DFT results

Formula & Symmetry & Functional & Canting angle [degrees] & Weak ferromagnetic moment per magnetic atom [μB] \\
\hline
CaMnO₃ & Pnma & r²SCAN+U with spin-orbit coupling & 2.68 & 0.134 \\